At the r2SCAN+rVV10 level, KLa2Ti6Bi10 (space group Fmmm, orthorhombic) (remark: the magnetic order is undecided) shows a net magnetic moment μ of 0.03 μB per atom.

At the r2SCAN+rVV10 level, AgHf2Te4 (space group Pm, monoclinic) shows a net magnetic moment μ of 0.00 μB per atom.

At the r²SCAN level, TlGa2AlAs4 (space group I-4, tetragonal) shows a net magnetic moment μ of 0.00 μB per atom.

According to r2SCAN+rVV10, B3ON2F (space group Pnma, orthorhombic) has a net magnetic moment μ of 0.00 μB per atom.

According to r²SCAN, BiSbSiO6 (space group P312, trigonal) has a net magnetic moment μ of 0.00 μB per atom.

According to r²SCAN, SrLaInSiO6 (space group R3, rhombohedral) has a net magnetic moment μ of 0.00 μB per atom.

According to r²SCAN, Zr20Pd3Ge9 (space group P6_3/mcm, hexagonal) has a net magnetic moment μ of 0.00 μB per atom.

According to r²SCAN, Ca2PaN3 (space group Cmcm, orthorhombic) has a net magnetic moment μ of 0.00 μB per atom.